{"compound": "AlN", "system": "Sr_Al, charge 0, spin 1/2, about Cs symmetry, nucleus: N with 3 Al at 1.90 to 1.93 Å and 1 Sr at 2.28 Å, with the most spin", "method": "r²SCAN on HSE06 geometries", "quadrupolar coupling constant C_Q for nitrogen-14 [MHz]": 4.30, "Voronoi atomic spin population ρ [electrons]": 0.687}